{"formula": "tetragonal WTa3", "sg": "P4/nmm", "xc": "DFT (r2SCAN)", "magnetic moment per atom [Bohr magnetons per atom]": 0.00}
{"formula": "orthorhombic In2SrO4", "sg": "Cmcm", "xc": "DFT (r2SCAN)", "magnetic moment per atom [Bohr magnetons per atom]": 0.00}
{"formula": "monoclinic Sn2BaO5", "sg": "C2/c", "xc": "DFT (r2SCAN)", "magnetic moment per atom [Bohr magnetons per atom]": 0.00}
{"formula": "Ca3LaGaSb4", "sg": "Pmn21", "xc": "DFT (r2SCAN)", "magnetic moment per atom [Bohr magnetons per atom]": 0.00}